Computed values

A 2D sheet of H2ZnO2 (+0.5% biaxial strain in its plane) was studied in PBE+D3 (remark: without LO-TO splitting), where its ω_max(Γ) equals 3690 cm-1.
Ba3WO6 (tribarium tungstate) (R-3) was studied in PET-MAD-S 1.6+D3(BJ) (machine-learned potential) (remark: without LO-TO splitting), where its ω_max(Γ) equals 790 cm-1.
Within PBE+U, CsBaFeO3 (Cmce) is found to have a maximum local spin moment of 4.110 μB.
BaIrAgIn2 (I4mm) was studied in DFT-PBEsol, where its lattice parameter a equals 4.540 Å, its c lattice constant equals 11.85 Å, its crystallographic density Dx equals 9.071 g cm⁻³ and its mean nearest-neighbor separation equals 2.846 Å.
Within GFN1-xTB (tight binding), NbMoS3Se (P3m1) (at 0.5 GPa) (remark: doubtful: it relaxed to a cell whose proportions differ from the given one's by over 8%) is found to have an electronic density of states near the Fermi level (within about 0.2 eV) of 0.750 states/eV per atom.
YIn2GaO6 (R3) (on the lattice of ScIn2GaO6) was studied in DFT-PBEsol, where its conduction-band effective mass equals 0.27 m0.
MgZnSn2O6 (R3) (-1.2% biaxial strain in the (0001) plane) was studied in MACE-MPA-0 (machine-learned potential), where its atomic volume equals 11.6 Å³/atom.
WMoSe2Te2 (P-6m2) was studied in DFT (LDA), where its orientationally averaged effective hole mass (harmonic average) equals 0.589 m0.